DFT results

hydroxylated monoclinic (-111) HfO$_2$ with surface densities of 2.3 × 10¹⁴ cm⁻² terminal OH, 2.3 × 10¹⁴ cm⁻² bridging OH and 2.3 × 10¹⁴ cm⁻² H$_2$O, surface O atom (bonded to Hf, and to Si of the adsorbate; accepting an H bond from O; 0.3 Å below the adsorbate-free surface's top heavy atom) beside the adsorbed product of the step O-H* + SiH(NMe2)3 → O-SiH(NMe2)2* + HNMe2, coverage 0.76 per nm² by HSE06 ΔSCF on r2SCAN+rVV10 geometries (remark: its lab check passed, but had no case like this; the product may have lower forms) => O 1s binding energy (referenced to the vacuum level of the adsorbate-free surface, calibrated to one measured line) 535.42 eV, ΔE$_B$(O 1s) relative to the substrate line 0.70 eV
trimethylsilylated α-cristobalite SiO$_2$(101) (2.4 OSiMe3/nm², 2.4 OH/nm²), O atom (in CH2O; bonded to C, and to Si of the surface; accepting an H bond from O) of reacted HCHO (turned into C2H5O (with CH3 from the slab, on Si)), coverage 0.61 per nm² by r2SCAN ΔSCF on r2SCAN+rVV10 geometries (remark: its lab check passed, but had no case like this; one of several forms of this termination; other products may be lower) => O 1s binding energy (referenced to the vacuum level of the adsorbate-free surface, calibrated to one measured line) 537.18 eV, ΔE$_B$(O 1s) relative to the substrate line -0.09 eV, initial-state contribution to the O 1s core-level shift relative to the substrate peak 0.11 eV, O 1s final-state shift vs. the substrate line -0.20 eV